According to r2SCAN+U, spiroffite-type Co₂Te₃O₈ has a B/G ratio of 1.83, a longitudinal elastic wave velocity (v_l) of 4.11 km/s, a v_t of 2.31 km/s, a Debye-averaged speed of sound of 2.57 km/s, a θ_D of 312 K and a κ_min of 0.81 W m-1 K-1.
At the r2SCAN level, O14 P4 Rh2 Sr1 (P1̄) shows a B/G ratio of 1.88, a longitudinal elastic wave velocity (v_l) of 6.05 km/s, a v_t of 3.37 km/s, a Debye-averaged speed of sound of 3.75 km/s, a θ_D of 488 K and a κ_min of 1.4 W m-1 K-1.